A (001)-oriented surface of tetragonal La₂SnO (P4/nmm, tetragonal) was studied in DFT-r2SCAN, where its surface energy equals 0.48 J/m².

Within DFT-r2SCAN, a (010)-oriented surface of monoclinic Sc₅O₂N₃ (C2/m, monoclinic) is found to have a surface energy of 1.38 J/m².

Within DFT-r2SCAN, a (150)-oriented surface of orthorhombic Be₉Zn₃As₄Te₆ (C222, orthorhombic) is found to have a surface energy of 0.49 J/m².

Within r²SCAN+rVV10, a (101̄1)-oriented surface of rhombohedral Ti₃ON (R3c, rhombohedral) is found to have a surface energy of 2.52 J/m².

Within r²SCAN+rVV10, a (001)-oriented surface of monoclinic KLa₃SnTe₃ (P2₁/m, monoclinic) is found to have a surface energy of 0.47 J/m².

A (21̄0)-oriented surface of triclinic Mg₃In₂₈CrN₃₂ (P1, triclinic) (spin-restricted) was studied in DFT-r2SCAN, where its surface energy equals 1.51 J/m².

A (101̄)-oriented surface of monoclinic AgCu₂O₄ (P2₁/c, monoclinic) was studied in DFT-r2SCAN, where its surface energy equals 0.93 J/m².

A (112)-oriented surface of monoclinic Li₈Ca₅MgSi₄N₁₂ (C2/m, monoclinic) was studied in DFT-r2SCAN, where its surface energy equals 1.13 J/m².

A (101)-oriented surface of monoclinic radium nitrate (P2₁/m, monoclinic) was studied in r²SCAN+rVV10, where its surface energy equals 0.22 J/m².

Within DFT-r2SCAN, a (112̄0)-oriented surface of rhombohedral Pt₂Bi₃ (R3̄, rhombohedral) is found to have a surface energy of 0.67 J/m².

Within DFT-r2SCAN, a (201̄)-oriented surface of monoclinic Y₃BiS₆ (P2₁/m, monoclinic) is found to have a surface energy of 0.51 J/m².

Within DFT-r2SCAN, the (110) surface of Zn3AsTe2 (Cmc21) is found to have a surface energy of 0.37 J/m².

Within r²SCAN+rVV10, a (213̄1)-oriented surface of trigonal Pd₇Bi₈ (P3̄m1, trigonal) is found to have a surface energy of 0.89 J/m².

The (110) surface of Ga8Al7PbAs15S (Cm) was studied in DFT-r2SCAN, where its surface energy equals 0.63 J/m².

A (001)-oriented surface of tetragonal BaRh₈Ga₆Bi₂ (P4/mmm, tetragonal) was studied in DFT-r2SCAN, where its surface energy equals 0.29 J/m².

The (100) surface of Ba2PtH4 (Pnma) was studied in r²SCAN+rVV10 (remark: may be polar), where its surface energy equals 0.76 J/m².